formula, symmetry, system, functional, remark, result
RuAl, Pm-3m, "I trapped at a vacancy of Ru, I next to 7 Ru and 7 Al, one Al atom moved from its own site to a site of Ru", RPBE on rescaled r2SCAN geometries, "not checked against measurements; the lowest interstitial has a host atom off its site, which may take a high barrier to reach; the small cell strains the interstitial, raising its energy", "binding energy of interstitial iodine to the vacancy excluding ZPE (positive for attraction) 5.74 eV; energy released when the vacancy captures an interstitial I atom (positive if exothermic, with r²SCAN zero-point correction) 5.74 eV"
hafnium nitride, "Fm-3m, #225", "I at a vacancy trap on the N sublattice, I adjacent to 6 Hf and 12 N", r²SCAN, "not checked against measurements; the lowest interstitial has a host atom off its site, which may take a high barrier to reach; the small cell strains the interstitial, raising its energy; the small cell strains the trapped impurity, raising its energy", binding energy of interstitial iodine to the vacancy excluding ZPE (positive for attraction) 5.68 eV; interstitial I–vacancy binding energy including zero-point energy (positive = attractive) 5.68 eV